First-principles data

crystal & space group & system & method & remark & computed E_g [eV] & experimental value \\
\hline
trigonal Sc₂AlN₃ & #164 & - & PBE & - & 0.4 & - \\
Nb2S5 & Pmmn & - & HSE06 & - & 1.3 & - \\
rock-salt NaCl & - & - & GW (G0W0 from PBE) & - & 8.2 & band gap = 8.6 eV (298 K) \\
PbZrO3 & Amm2 & -1.5% biaxial strain in the (100) plane & PBE & - & 2.6 & - \\
Mg3Zn2O5 & I4/mmm & - & RPBE & - & 2.4 & - \\
monoclinic InScAl₂O₆ & #14 & +1% biaxial strain in the (001) plane & r²SCAN & - & 2.6 & - \\
GaTe & - & 2D slab & r²SCAN & - & 1.8 & - \\
monoclinic Na₃AgH₄O₄ & #8 & -0.75% uniaxial strain along [010] & HSE06@PBE & - & 2.8 & - \\
tetragonal Ba₂FeNbO₆ & #123 & - & PBEsol & not the ground state & 0.0 & - \\
monoclinic ScSbS₃ & #8 & at 1 GPa & LDA & - & 0.5 & - \\
orthorhombic Au₂O₃ & #43 & - & PBE0@PBE & - & 3.1 & - \\
rhombohedral GeCr₂SiSe₆ & #146 & - & HSE06 & - & 1.5 & - \\